Calculated properties

## Hf2Pd2In (space group P42/mnm)
PBE results
magnetic moment: 0.00 μB/atom

## Cu11O6 (space group P-3m1)
r2SCAN results
magnetic moment: 0.00 μB/atom

## Mn2ScGe2 (space group I4/mmm)
r2SCAN results
magnetic moment: 0.00 μB/atom

## PTeO4F (space group P4/n)
r2SCAN+D4 results
magnetic moment: 0.00 μB/atom

## Ag3BiS3 (space group P-1)
r2SCAN+D4 results
magnetic moment: 0.00 μB/atom

## potassium hexahydro-closo-hexaborate (space group Fm-3m)
r2SCAN results
magnetic moment: 0.00 μB/atom

## Au3Ho (space group Pmmn)
r2SCAN results
remark: 4f moments left out
magnetic moment: 0.00 μB/atom

## Pd2SeSCl2 (space group Cm)
r2SCAN+rVV10 results
magnetic moment: 0.00 μB/atom

## VSe4 (space group C2/c)
r2SCAN+rVV10 results
magnetic moment: 0.00 μB/atom

## neodymia (space group Pmma)
r2SCAN results
remark: 4f moments left out
magnetic moment: 0.00 μB/atom

## Fe3O7PH (space group P1)
r2SCAN+U+rVV10 results
magnetic moment: 0.00 μB/atom

## YIr2P2 (space group I4/mmm)
PBE results
magnetic moment: 0.00 μB/atom

## MgBaTeSe (space group P6_3mc)
HSEsol results
magnetic moment: 0.00 μB/atom

## Fe3Sr2Ba2O8 (space group I4/mmm)
r2SCAN results
magnetic moment: 0.00 μB/atom

## HfLa3Sb5 (space group P6_3/mcm)
PBEsol results
magnetic moment: 0.00 μB/atom

## Li7P5 (space group R3m)
LAK results
magnetic moment: 0.00 μB/atom

## AcNi2As2 (space group I4/mmm)
BEEF-vdW results
magnetic moment: 0.00 μB/atom

## ZnCuNaS2 (space group P2/m)
r2SCAN results
magnetic moment: 0.00 μB/atom

## W2Ta2GdC5 (space group R-3m)
r2SCAN results
magnetic moment: 0.00 μB/atom

## TiAl2BaO6 (space group P1)
r2SCAN+U results
magnetic moment: 0.00 μB/atom

## Rh3SeI7 (space group P3m1)
r2SCAN+rVV10 results
magnetic moment: 0.00 μB/atom

## manganic phosphate (space group C2/c)
r2SCAN results
magnetic moment: 0.67 μB/atom

## CoB2O3F2 (space group Cm)
r2SCAN+U results
magnetic moment: 0.00 μB/atom

## lanthanum chromate(V) (space group P6_222)
r2SCAN+U results
magnetic moment: 0.17 μB/atom

## CrOF (space group Pnma)
r2SCAN+U results
magnetic moment: 0.00 μB/atom

## Nb3Zr2Si4 (space group P2_1/c)
PBEsol results
magnetic moment: 0.00 μB/atom

## BiCdSe2Br (space group C2/m)
r2SCAN+rVV10 results
magnetic moment: 0.00 μB/atom

## full-Heusler SnPd2Lu
r2SCAN results
magnetic moment: 0.00 μB/atom

## Hg2B2O5 (space group C2/c)
r2SCAN+rVV10 results
magnetic moment: 0.00 μB/atom

## Au5NaCs4 (space group Amm2)
r2SCAN results
magnetic moment: 0.00 μB/atom

## Fe2Th9As8 (space group R-3m)
PBE results
magnetic moment: 0.09 μB/atom

## NiAs-type CrTe (space group P63/mmc)
PBE results
magnetic moment: 1.94 μB/atom
experiment: saturation moment per atom = 1.15 μB (NiAs type)